Calculated properties

Calculations on a free-standing (111) film of 2 cation layers cut from polar orthorhombic (Pca21) HfO2 (polar axis c, with 4 × (O replaced by 2 F) on each face per 45 Å² cell) with r2SCAN+rVV10 (remark: not checked against measurements; it may have no barrier to the lower form; only metastable) yield an average bond length of F with 1 cation neighbor at the face on the positive end of the polarization of 1.90 angstrom, a mean Bader charge of F bound to 1 cation(s) at the polarization's positive face of -0.65 e, a mean bond distance from F to its 2 nearest-neighbor cations at the surface the polarization points toward of 2.12 angstrom, a mean net Bader charge of F coordinated to 2 metal atoms at the positive polar face of -0.73 e, a mean bond distance from F to its 3 nearest-neighbor cations at the surface the polarization points toward of 2.19 angstrom and a mean net Bader charge of F coordinated to 3 metal atoms at the positive polar face of -0.75 e.
Calculations on a Cr atom (in CrHO3; bonded to 3 O, and to O of the surface) of the adsorbed product of the step O-CrO2Cl* + H2O → O-CrO2(OH)* + HCl (earlier: CrO2Cl2 binds at O-H and loses Cl as HCl) on (101) surface of α-cristobalite SiO2 with a single-silanol density of 4.9 nm⁻² (coverage 0.61 per nm²) with r2SCAN ΔSCF on r2SCAN+rVV10 geometries (remark: its lab check passed, but had no case like this; its calibration, in a metal, may not carry over; the product may have lower forms; less sure, as electrons probably drifted into a level that the hole pulls down; functionals disagree widely; less sure for a transition metal in a compound) yield a Cr 2p3/2 core-level binding energy (CLBE, from the surface's pre-adsorption vacuum level, aligned to one measured peak) of 585.73 eV.
With RPBE ΔSCF on r2SCAN+rVV10 geometries, we obtain for a C atom (bonded to 2 H and O, and to 2 Mo of the surface) of intact adsorbed HCHO on pristine Mo(110) (coverage 0.89 per nm²) (remark: not checked against measurements) a ΔBE(C 1s) vs. C bonded to 2 H and O in HCHO(g) (adsorbate-free surface work function added) of -4.74 eV.
Calculations on Ru(EtCp)2 adsorbed on Ru(0001) precovered with 3.8 CO per nm² (1.59 nm² cell) with RPBE//rev-vdW-DF2 (remark: the same calculation in rev-vdW-DF2 missed its lab check on clean surfaces) yield a surface binding energy of the adsorbate, Eb (negative if bound) of 0.57 eV and a shift in adsorption energy vs. the clean surface (positive if weaker) of 0.00 eV.
Calculations on interstitial H near the interface of SiO2 on relaxed Si0.25Ge0.75(001) (8.6 Å into the Si0.25Ge0.75 from interface 1, bonded to 1 Ge + 1 Si at charge +1, bonded to 1 Si at charge -1) with DFT-r2SCAN (remark: one site in one model; a metastable level in HSE06; the same calculation in HSE06 missed its lab check) yield a (+1/0) charge transition level above the VBM of Si0.25Ge0.75 of 0.35 eV.
With harmonic transition-state theory on optB88-vdW//rev-vdW-DF2, we obtain for the dissociation of adsorbed WBr5 into adsorbed WBr4 and Br on H-covered, Si-terminated tetragonal WSi2(112) (7.2 H nm⁻²) (1.24 nm² cell) (remark: the same calculation in rev-vdW-DF2 missed its lab check on clean surfaces' barriers; the layer rearranges into a higher form than its reference, and a lower one may exist; any barrier to entering the layer is left out; may be too fast, as any rise to the separated fragments isn't counted) a log10 of the reactive sticking probability at 300 °C, assuming no blocking by the layer of 0.0.
Calculations on the breaking of the Al-N bond in a cluster model of AlN, Al(OH)2(H2O)-NH2, on reaction with H3PO4 in the aqueous phase (3 further explicit waters, etchant at 1 mol/L, a path on which the metal first binds the new group) with ωB97M-V/C-PCM//B3LYP-D4 (remark: this method missed its lab check; the metal has fewer neighbors than in many solids, so may react far more easily than its film; the metal may hold too few waters; ωB97M-V's barriers on metals are below measured ones) yield a Gibbs free energy barrier at 25 °C (largest rise from the reactants or any preceding minimum) of 28.7 kJ/mol and a per-bond log10 TST rate (rate in s⁻¹) for 1 M etchant at T = 25 °C of 7.8.
Calculations on the H_i-Y_Ca complex in cubic CaF2 (charge 0, atom: Ca with 8 F at 2.34 to 2.40 Å, 2.7 Å from the defect) with DFT-r2SCAN yield a net Bader charge on Ca in the ground state of 1.69 e and a Ca Bader charge variation ΔQ with respect to the perfect lattice of 0.00 e.